{"formula": "tetragonal TaTiCN", "sg": "P4/mmm", "case": "neutral tantalum vacancy (V_Ta), 32-atom cell, from the pure elements", "xc": "DFT (PBEsol)", "remark": "doubtful: it includes the strain energy of another functional's geometry", "ΔEf [eV]": 3.16}